When the (Sr_Hf–H_i) defect complex in monoclinic hafnium(IV) oxide in P21/c, No. 14 (spin-polarized, total moment 1 μB at charge state 0 and 0 μB at charge state -1) is calculated with DD-r²SCAN (remark: one charge is never the lowest (negative U)), the mass-weighted lattice relaxation ΔQ between the 0 and -1 charge states is 3.61 amu^½ Å and the maximum ionic displacement between the 0 and -1 charge states is 0.23 Å.
We ran HSE06 on the point defect Re_Si in beta-trisilicon tetranitride (spin-polarized, total moment 0 μB at charge state -3 and 1 μB at charge state -4) (remark: one charge is never the lowest (negative U); an unsure charge correction) and found that its mass-weighted lattice relaxation ΔQ between the -3 and -4 charge states is 1.90 amu^½ Å and its maximum ionic displacement between the -3 and -4 charge states is 0.25 Å.
We ran HISS on Sb on Si's site next to interstitial N in diamond cubic Si in Fd-3m (net spin 0 μB at charge +2 and 1 μB at charge +1) and found that its mass-weighted lattice relaxation ΔQ between the +2 and +1 charge states is 1.71 amu^½ Å and its maximum ionic displacement between the +2 and +1 charge states is 0.29 Å.